compound, symmetry, case, theory, theoretical VBM–CBM gap [eV], lab value
Sb₂Se₃, #12, -, HSE06+D3(BJ), 0.3, "Sb2Se3 (orthorhombic, Pnma): band gap = 1.2 eV"
BaSr₃Sb₄O₁₄, #38, -, hybrid DFT (HSE06), 0.3, -
Nb2Cu, -, "(001) film, about 9 Å thick", DFT (r2SCAN), 0.0, -
MnFeCo3NiPd2, C2/m, -, DFT (PBEsol), 0.0, -
MoPt, Pmma, "(110) surface, 8.1 Å film", DFT (PBEsol), 0.0, -
PtNi2Cu5, I4/mmm, "(100) surface, 7.2 Å film", HISS, 0.0, -
Sc5CoNi4, P4/mmm, -, HISS, 0.0, -
LaIrIn₄, #51, -, r²SCAN+SOC, 0.0, -
Sr₂Ca₂Bi₂S, #139, "(100) slab, 10.3 Å film", HSE12, 1.2, -
HfTeSe₄, #12, -, HSE03+SOC, 0.8, -
Sr₄Au₂N, #139, -, hybrid DFT (HSE06), 0.0, -
Cu₂InAlTe₄, #121, "(100) slab, 15.2 Å film", DFT (PBEsol), 0.5, -